Simulation summary

According to hybrid DFT (HSE06), PbPd6Bi [Cmmm] (Cmmm order) (remark: doubtful: it includes the strain energy of another functional's geometry) has a ΔHf of -0.46 eV per atom. According to GAM, ZrYGe [P4/nmm, no. 129] has a ΔHf of -0.50 eV per atom. At the DFT (PBEsol) level, CsO3Cl [R3m, no. 160] shows a ΔHf of -0.87 eV per atom. In the lab, it shows a formation enthalpy of -395.8 kJ/mol (single crystal, 298 K). According to DFT (PBEsol), Sn3Co2Y3 [C2/m, no. 12] has a ΔHf of -0.57 eV per atom.